DFT results

a-GaZnO (Ga:Zn = 1:1), O atom (bonded to 2 Ga and 1 Zn; 3.64 Å from the defect) at an O vacancy holding two H (charge +2; as one H on metal and a hydroxyl; the missing O was bonded to 2 Ga and 1 Zn; nearest metals Ga at 1.5 Å, Zn at 2.4 Å, Ga at 2.5 Å, Zn at 3.1 Å and Zn at 3.3 Å) | LAK on r2SCAN geometries (remark: such values missed their lab check; a learned potential made the glass) | ¹⁷O quadrupolar coupling constant C_Q 4.65 MHz
GaAs (110) surface, otherwise clean, reaction H* + H* → H2(g) (recombinative desorption) at two top atoms that face each other across a trough (Ga-H and As-H), 1.35 nm² surface cell | ωB97M-V//r2SCAN+rVV10 (remark: not checked against measurements) | ΔE_rxn (separated products) -0.19 eV | energy of reaction to the adsorbed products (desorption not included) -0.30 eV | desorption energy of the gas-phase product 0.12 eV
Co [#194], free-standing (10-10) slab, 2.98 nm thick,, atomic layers: 28, termination: Co (both surfaces), as-cut outer layer spacing: 0.71 Å | PBEsol | geometry-optimised interlayer separation (layers 1 and 2 from the top) 0.615 Å | geometry-optimised interlayer separation (layers 2 and 3 from the top) 1.433 Å | geometry-optimised interlayer separation (layers 3 and 4 from the top) 0.698 Å
hydroxylated monoclinic ZrO2(-111) slab carrying 4.5 bridging OH groups per square nanometer, band of the Zr-O stretch of OH bonded to Hf and Zr (one mode per cell) at the reacting site after the step O-HfCl3* + H2O → O-HfCl2(OH)* + HCl (earlier: HfCl4 binds at O-H and loses Cl as HCl), cell area 1.3 nm² | r2SCAN+rVV10 (remark: not checked against measurements; the product may have lower forms; less sure, as it couples to atoms that were held) | IR intensity per cell with the field normal to the surface 11 km/mol
a-GaZnO (Ga:Zn = 1:5), mean spectrum of 56 random O atoms, without defects, with a broadening of 1 eV, energy calibration based on the measured peak position of ZnO | r2SCAN with a full core hole (remark: such values missed their lab check; a learned potential made the glass) | oxygen K-edge XAS onset (0.25 Mb cross-section threshold) 532.22 eV | O K-edge absorption centroid position in the 528–548 eV window 538.62 eV | energy of the absorption maximum in the single-peaked O K-edge spectrum 534.9 eV
ordered Hf0.5Zr0.5O2 [#7], nitrogen-on-oxygen substitution next to a tungsten-on-hafnium substitution, polar orthorhombic phase, Hf and Zr in alternate (001) planes, charge 0, spin 1/2, on the O site with 2 Hf and 1 Zr at a mean 2.11 Å, about C1 symmetry, nucleus: W with 1 N at 1.77 Å and 5 O at 1.99 to 2.30 Å, part of the defect and with the most spin | DD-PBE0 on HSE06 geometries (remark: transition-metal guests' couplings missed their lab check; the orbital term is left out, and may be large; the isotropic part lacks core polarization) | axial part b of the tungsten-183 hyperfine interaction (A∥ = a_iso + 2b) -35.5 MHz
the reaction Ru(acac)(CO)2* → Ru(CO)2* + acac* on Al/Ru-terminated RuAl(110), acac: acetylacetonate | RPBE//rev-vdW-DF2 (remark: DFT didn't follow the whole path) | energy barrier for the surface reaction from the adsorbed initial state 1.03 eV
cristobalite-like GeSe2 [#122], palladium interstitial | HSE06 (remark: a lower state may be missing; less sure for a partly filled d or f shell; the host's gap may be too narrow; this method missed its lab check) | (+/0) donor level above the valence band 1.12 eV | (+/0) donor level below the conduction band 1.32 eV
bare wurtzite ZnO(10-10), ordered monolayer of the phosphonic acid C6H6F9O3P (R-PO(OH)2 → RPO3H* + H*, R = 1H,1H,2H,2H-perfluorohexyl, H* on a surface anion) | BEEF-vdW on rev-vdW-DF2 geometries (remark: not checked against measurements; a small difference, which magnifies errors) | reaction energy ΔEr per molecule inserted into the monolayer (from 1.99 to 2.39 molecules/nm², negative if downhill) -4.1 eV | reaction energy ΔEr per molecule inserted into the monolayer (from 2.39 to 2.98 molecules/nm², negative if downhill) -3.8 eV
the reaction Rh(EtCp)(chd)* → Rh(cyclo[C(CHCH3)CHCHCHCH])(chd)* + H* on Rh(100), chd: 1,3-cyclohexadiene | rev-vdW-DF2 | r(C···H) of the scissile bond in the transition structure 1.40 Å | ν_imag of the transition state (magnitude, slab frozen) 550 1/cm | total net Bader charge of the adsorbed species in the TS geometry 0.11 e | ZPE difference between transition state and initial state -0.13 eV
aqueous cleavage of the Ge-H bond of GeH2(GeH3)-H (a cluster model of germanium) by acid hydrolysis with H3O⁺, adduct-free direct pathway, 1 M etchant, 3 added explicit waters | r2SCAN-D4/SMD//B3LYP-D4 (remark: this method missed its lab check; ωB97M-V's barriers for Ge and SiGe are far above those from measured etch rates) | overall free-energy barrier ΔG‡ (25 °C, largest climb from the reactants or any earlier minimum) 132.7 kJ/mol | decadic logarithm of the Eyring–Polanyi rate per bond in s⁻¹ at 25 °C with etchant at 1 mol dm⁻³ -10.5
GaF3(01-12) surface at its five-coordinated site, ligand transfer F* + SiCl4 → Cl* + SiFCl3, which hands Cl to a top Ga atom (originally bonded to 5 F; already with 1 Cl in place of as many F), 2.01 nm² surface cell | HSE06-D3(BJ)//r2SCAN+rVV10 (remark: r2SCAN+rVV10 missed its lab check on barriers; a higher saddle may lie on the way; other bonds change too; the saddle covers only a later part of the step) | energy barrier from the start of the reaction path 0.02 eV | ETS − E_separated reactants -0.62 eV